Computed values

crystal & symmetry & theory & result \\
\hline
Nb6RuIr & Pm-3 & r2SCAN meta-GGA & bulk modulus 227 GPa \\
Y$_{4}$NiPd & C2/c & r2SCAN meta-GGA & volume 25.6 Å³ per atom \\
VO(SO$_{4}$)·3H$_{2}$O & P2$_{1}$/c & r2SCAN+U+rVV10 & electrons per atom (filled shells, O 2p) 4.9; band centre from the valence band top (filled shells, O 2p) -4.41 eV \\
MgAg$_{2}$Ga$_{4}$ & Imm2 & r2SCAN meta-GGA & mean Bader basin volume (Mg) 7.2 Å³; mean Bader basin volume (Ag) 20.5 Å³; mean Bader basin volume (Ga) 20.6 Å³ \\
C$_{10}$H$_{20}$N$_{6}$NiO$_{8}$S$_{2}$ & P-1 & r2SCAN+rVV10 & electron mass (along a) 2.7 m_e; electron mass (at 16° from c) 39 m_e \\
C$_{4}$H$_{8}$BF$_{4}$N$_{5}$ & P-1 & r2SCAN+rVV10 & field gradient Vzz (B) 0.148 ×10²¹ V/m²; field gradient's asymmetry (B) 0.85; quadrupole coupling size (B) 0.145 MHz; highest NQR line (B) 0.081 MHz \\
Bi$_{2}$Pd$_{2}$O$_{7}$ & Fd-3m & r2SCAN meta-GGA & shear modulus 78.0 GPa; Young's modulus 205 GPa; Poisson ratio 0.32; density 8.81 g/cm³; hydrostatic bulk modulus 186 GPa; universal anisotropy index 0.05 \\
C9H18B10 & P-1 & r2SCAN+rVV10 & electrons per atom (filled shells, C 2p) 3.1; band centre from the valence band top (filled shells, C 2p) -5.23 eV; electrons per atom (filled shells, H 1s) 0.8; band centre from the valence band top (filled shells, H 1s) -4.63 eV; electrons per atom (filled shells, B 2p) 2.3; band centre from the valence band top (filled shells, B 2p) -4.48 eV \\
La(SeO$_{4}$)Cl & C2/m & r2SCAN meta-GGA & volume 18.2 Å³ per atom \\
CuMnSbO$_{6}$ & P4$_{2}$nm & r2SCAN+U & energy of formation -1.37 eV per atom \\
La$_{9}$In$_{4}$C & I4/m & r2SCAN meta-GGA & energy of formation -0.48 eV per atom \\
K$_{3}$La$_{2}$CeTe$_{6}$ & C2/m & r2SCAN+rVV10 & distance to the next valence band of its spin 0.82 eV; distance to the valence top of the other spin 0.79 eV \\